Simulation summary

Formula; Case; Theory; Remark; Quadrupole coupling C_Q of ¹⁷O [MHz]; Field-gradient asymmetry η
InGaZnO4 in a low-density amorphous state at 5.53 g/cm³; O atom (bonded to 1 In, 1 Ga and 1 Zn at 1.83 to 2.13 Å), defect-free, melt-quenched sample 5; DFT-r2SCAN; "such values missed their lab check; a learned potential made the glass"; 5.13; 0.76